DFT results

gas-phase dissociative ionization e⁻ + BH(OMe)2 → B(OMe)2 + H⁺ + 2 e⁻
functional: r²SCAN-D4//ωB97X-D3(BJ)
remark: not checked against measurements
thermodynamic energy threshold E$_{thr}$ at 0 K: 17.94 eV

gas-phase dissociative electron attachment e⁻ + Hf(NH2)(NMe2)2 → Hf(NH2)(NMe2)⁻ + NMe2
functional: B2GP-PLYP-D3(BJ)//ωB97X-D3(BJ)
remark: not checked against measurements
thermodynamic energy threshold E$_{thr}$ at 0 K: 3.80 eV

dissociative attachment process e + SeBr$_{4}$ → Br + SeBr$_{3}$⁻ in the gas phase
functional: PBE0-D3(BJ)//ωB97X-D3(BJ)
remark: not checked against measurements
thermodynamic energy threshold E$_{thr}$ at 0 K: -2.51 eV

the gas-phase dissociative ionization e⁻ + FSO3H → SO2F⁺ + OH + 2 e⁻, parent molecule: fluorosulfonic acid
functional: CCSD(T)//ωB97X-D3(BJ)
remark: not checked against measurements
thermodynamic energy threshold E$_{thr}$ at 0 K: 14.51 eV

the gas-phase dissociative electron attachment e⁻ + SiI(NMe2)3 → SiI(NMe2)2⁻ + NMe2
functional: ωB97M-V//ωB97X-D3(BJ)
remark: not checked against measurements
thermodynamic energy threshold E$_{thr}$ at 0 K: 2.05 eV

dissociative ionization of gaseous Ta(GeH$_{3}$)Cl$_{4}$ by electron impact to give TaCl$_{4}$ + GeH$_{3}$⁺ + 2 e⁻
functional: ωB97M-V//ωB97X-D3(BJ)
remark: not checked against measurements
thermodynamic energy threshold E$_{thr}$ at 0 K: 9.59 eV

WCl$_{4}$⁺ + NH$_{2}$ + 2e⁻ channel in electron ionization of gas-phase WCl$_{4}$(NH$_{2}$)
functional: r²SCAN-D4//ωB97X-D3(BJ)
remark: not checked against measurements
thermodynamic energy threshold E$_{thr}$ at 0 K: 11.07 eV

the gas-phase dissociative electron attachment e⁻ + TiF4(NHMe2) → TiF4⁻ + HNMe2
functional: B2GP-PLYP-D3(BJ)//ωB97X-D3(BJ)
remark: not checked against measurements
thermodynamic energy threshold E$_{thr}$ at 0 K: -0.62 eV

LuBr⁺ formation from gas-phase LuBr$_{2}$ (e⁻ + LuBr$_{2}$ → LuBr⁺ + Br + 2e⁻)
functional: ωB97M-V//ωB97X-D3(BJ)
remark: not checked against measurements
thermodynamic energy threshold E$_{thr}$ at 0 K: 10.83 eV

production of OH⁻ plus CoO(OH) by dissociative attachment of a free electron to vapor-phase CoO(OH)$_{2}$
functional: PBE0-D3(BJ)//ωB97X-D3(BJ)
remark: not checked against measurements; the double hybrid and the other functionals disagree
thermodynamic energy threshold E$_{thr}$ at 0 K: 0.56 eV

dissociative (e,2e) reaction of gas-phase C$_{2}$F$_{5}$Cl leading to neutral CF$_{3}$CFCl and the F⁺ ion, parent molecule: chloropentafluoroethane
functional: B2GP-PLYP-D3(BJ)//ωB97X-D3(BJ)
remark: this method's mean absolute error is over its lab check's limit
thermodynamic energy threshold E$_{thr}$ at 0 K: 22.21 eV

appearance of W⁺ from gas-phase WS under electron impact (co-products: S + 2 e⁻)
functional: ωB97M-V//ωB97X-D3(BJ)
remark: not checked against measurements; a ground state's spin is unsure
thermodynamic energy threshold E$_{thr}$ at 0 K: 12.67 eV

gas-phase dissociative ionization e⁻ + BCpCl2 → BCl2⁺ + Cp + 2 e⁻
functional: B2GP-PLYP-D3(BJ)//ωB97X-D3(BJ)
remark: not checked against measurements
thermodynamic energy threshold E$_{thr}$ at 0 K: 10.95 eV

gas-phase dissociative electron attachment e⁻ + IrCp(C4H6) → Ir(C4H6)⁻ + Cp, ligand: butadiene
functional: ωB97M-V//ωB97X-D3(BJ)
remark: not checked against measurements
thermodynamic energy threshold E$_{thr}$ at 0 K: 4.48 eV

gas-phase negative ion formation via e⁻ + NiF(OH) → Ni(OH) + F⁻
functional: ωB97M-V//ωB97X-D3(BJ)
remark: not checked against measurements
thermodynamic energy threshold E$_{thr}$ at 0 K: 1.75 eV

the gas-phase dissociative ionization e⁻ + CH2SiMe3 → CH3Si(CH2)CH3⁺ + CH3 + 2 e⁻, parent molecule: trimethylsilylmethyl radical
functional: PBE0-D3(BJ)//ωB97X-D3(BJ)
remark: not checked against measurements
thermodynamic energy threshold E$_{thr}$ at 0 K: 9.92 eV